Computed values

With GFN1-xTB (tight binding), we obtain for HfTi3N4 (space group Cmmm) (+2% biaxial strain in the (100) plane) a strain-induced change in total energy of 10.39 meV/atom and a half-trace of the in-plane stress tensor (compression negative) of 7.744 GPa. With MACE-MPA-0 (machine-learned potential), we obtain for CuInSn2O6 (space group Pmm2) (-1.2% uniaxial strain along [001]) a strain-induced change in total energy of 0.554 meV/atom and a uniaxial stress σ (positive in tension) of -1.005 GPa. With PBE, we obtain for Cs$_{3}$NbAl$_{2}$C$_{3}$ (space group P$\bar{6}$2m) (shear strain of +2.25% between the [1$\bar{1}$00] and [11$\bar{2}$0] directions) a strain-induced change in total energy of 0.892 meV/atom and a τ of 0.627 GPa. With MACE-MPA-0 (machine-learned potential), we obtain for BaSrZr$_{2}$O$_{6}$ (space group Amm2) (+2% biaxial strain parallel to (001), zero out-of-plane strain) a strain-induced change in total energy of 12.63 meV/atom and a half-trace of the in-plane stress tensor (compression negative) of 6.359 GPa. Calculations on CuAl2-type Zr$_{2}$Ni (-4.5% axial strain along [100] at fixed cross-section) with EAM (force field) yield a strain-induced change in total energy of 18.99 meV/atom and a uniaxial stress σ (positive in tension) of -8.138 GPa. With PET-OMAD-S (machine-learned potential), we obtain for NbP (space group P-6m2) (-2.25% biaxial strain in the (10-10) plane, other dimensions held) a strain-induced change in total energy of 23.19 meV/atom and a half-trace of the in-plane stress tensor (compression negative) of -11.13 GPa. With Vashishta (force field), we obtain for 27R-SiC (space group R3m) (-1% biaxial strain in the (0001) plane) a strain-induced change in total energy of 2.994 meV/atom and a half-trace of the in-plane stress tensor (compression negative) of -4.762 GPa. Calculations on Sc$_{2}$GaN$_{3}$ (space group P$\bar{3}$m1) ((0001)-plane biaxial strain: -1.2%) with PBEsol yield a strain-induced change in total energy of 4.932 meV/atom and a half-trace of the in-plane stress tensor (compression negative) of -6.384 GPa. Calculations on BaSr$_{2}$Sn$_{3}$O$_{6}$ (space group C2) ((001)-plane biaxial strain: -3.6%) with PET-OMat-S (machine-learned potential) yield a strain-induced change in total energy of 10.18 meV/atom and a half-trace of the in-plane stress tensor (compression negative) of -2.549 GPa. Calculations on Ni$_{2}$SeS (space group P$\bar{6}$m2) (shear strain of +5.4% between the [1$\bar{1}$00] and [0001] directions) with PET-MAD-S 1.6 (machine-learned potential) yield a strain-induced change in total energy of 0.429 meV/atom and a τ of 0.254 GPa. With GFN1-xTB (tight binding), we obtain for SiGe (space group P3m1) (+3.6% biaxial strain parallel to (0001), zero out-of-plane strain) a strain-induced change in total energy of 30.02 meV/atom and a half-trace of the in-plane stress tensor (compression negative) of 5.065 GPa. With rVV10, we obtain for MnBi (space group P6$_{3}$/mmc) (+2.4% biaxial strain parallel to (0001), zero out-of-plane strain) (remark: doubtful) a strain-induced change in total energy of 10.29 meV/atom. With Stillinger-Weber (force field), we obtain for Cd$_{3}$Hg$_{3}$Zn$_{2}$Se$_{8}$ (space group Cmm2) ((001)-plane biaxial strain: +2.4%) a strain-induced change in total energy of 7.627 meV/atom and a half-trace of the in-plane stress tensor (compression negative) of 1.884 GPa. With BKS (force field), we obtain for SiO$_{2}$ (space group Pna2$_{1}$) (uniaxial strain ε = +1.6% along [001]) (remark: doubtful: this method may have relaxed the cell to another structure than the given one) a strain-induced change in total energy of 2.033 meV/atom and a uniaxial stress σ (positive in tension) of 2.731 GPa. With PET-OMat-S (machine-learned potential), we obtain for CuMnSb (space group I$\bar{4}$m2) (+2% axial strain along [110] at fixed cross-section) (remark: doubtful) a strain-induced change in total energy of 2.179 meV/atom and a uniaxial stress σ (positive in tension) of 1.784 GPa. Calculations on In$_{3}$Ga$_{2}$P$_{5}$ (space group R3m) (uniaxial strain ε = -1.5% along [11$\bar{2}$0]) with PBEsol yield a strain-induced change in total energy of 1.713 meV/atom and a uniaxial stress σ (positive in tension) of -1.541 GPa.